Within r2SCAN + spin-orbit coupling, AuNiPd [P4/nmm] is found to have an orbital moments (spins along c, Pd) of 0.018 μB and an orbital moments (spins along a, Pd) of 0.015 μB.
Co$_2$CrW [P4/mmm] was studied in r2SCAN + spin-orbit coupling, where its orbital moments (spins along a, Cr) equals -0.016 μB.
NiRuRh6 [P4/mmm] was studied in r2SCAN + spin-orbit coupling, where its orbital moments (spins along a, Ru) equals 0.008 μB, its orbital moments (spins along c, Ni) equals 0.070 μB and its orbital moments (spins along c, Ru) equals 0.005 μB.
CoFeLa$_2$ [R3m] was studied in r2SCAN + spin-orbit coupling, where its orbital moments (spins along c, Fe) equals 0.036 μB and its orbital moments (spins along a, Fe) equals 0.032 μB.
Within r2SCAN + spin-orbit coupling, Fe$_2$Ni$_5$Pt$_4$ [C2/m] is found to have an orbital moments (spins along [−0.08 0 1], Fe) of 0.078 μB and an orbital moments (spins along [1 0 0.95], Fe) of 0.065 μB.
Within r2SCAN + spin-orbit coupling, Sr8Fe2Ru2O13 [C2/m] is found to have an orbital moments (spins along b, Fe) of 0.021 μB, an orbital moments (spins along b, Ru) of 0.130 μB, an orbital moments (spins along [1 0 −0.82], Fe) of 0.019 μB and an orbital moments (spins along [1 0 −0.82], Ru) of 0.024 μB.
Mn$_3$O$_8$Ti [P6$_3$mc] was studied in r2SCAN + spin-orbit coupling, where its orbital moments (spins along c, Mn) equals -0.014 μB and its orbital moments (spins along a, Mn) equals -0.012 μB.
Within r2SCAN + spin-orbit coupling, Co$_2$Ir$_2$TaZn$_2$Zr [P$\bar{4}$m2] is found to have an orbital moments (spins along c, Co) of 0.055 μB, an orbital moments (spins along c, Ir) of 0.033 μB and an orbital moments (spins along a, Ir) of 0.021 μB.